Simulation summary

compound  system  method  remark  isotropic hf interaction constant a of ⁶⁹Ga [MHz]  ⁶⁹Ga anisotropic hyperfine parameter b (A∥ = a + 2b) [MHz]
GaN  Sc substituting for Ga complexed with Li substituting for Ga, charge -1, spin 1/2, about C1 symmetry, nucleus: Ga with 4 N at 1.93 to 1.95 Å, 1.94 Å from the atom with the most spin, the lower in isotropic coupling's size of 2 such  r²SCAN on HSE06 geometries  the isotropic part lacks core polarization; in a test radical the isotropic part was over 25% off the all-electron value  -98.5  -0.46